barium borophosphate (P3_221, #154), vacancy on the Ba sublattice by r2SCAN with HSE06 band edges -> emission width at 300 K (electron capture at charge -1) 0.83 eV
Mg2GaPN4 (Pmn2_1, #31), Ga-on-N antisite defect, site 4b at 0.22 0.81 0.09 by r2SCAN with HSE06 band edges (remark: further charges may be stable) -> transition level above valence band (-1/-2) 3.96 eV, transition level below conduction band (-1/-2) 0.09 eV
ScAlN2 (Pmc2_1, #26) by r²SCAN -> energy of formation -1.71 eV per atom
BaMn2Si2O7(001) surface (C2/c, #15), MnO termination above O by r2SCAN+U -> moment within spheres of topmost atoms (Mn) 3.81 μB
HgRh2Se4 (Fd-3m), Rh on Hg's site, in the growth that favours it most by r2SCAN with HSE06 band edges -> formation energy with Fermi level at valence band top (charge +2) 0.29 eV, formation energy with Fermi level at valence band top (charge +1) 0.49 eV, formation energy with Fermi level at valence band top (charge 0) 0.96 eV, formation energy with Fermi level at valence band top (charge -1) 1.71 eV, formation energy with Fermi level at valence band top (charge -2) 3.08 eV
Hf2GaN(10-14) surface (R-3m, #166), Hf termination above GaN by r²SCAN -> tensile surface stress averaged over directions 4.1 N/m
KNaLaNbO5 (P4/nmm), N on O's site, site 2c at 0.25 0.25 0.97 by r2SCAN with HSE06 band edges -> unpaired electrons (charge +2) 1, unpaired electrons (charge +1) 0.00, unpaired electrons (charge 0) 1, unpaired electrons (charge -1) 0.00
TiW (P21/m), (10-1) surface, ending in Ti2W over TiW2 by r²SCAN -> work function 3.79 eV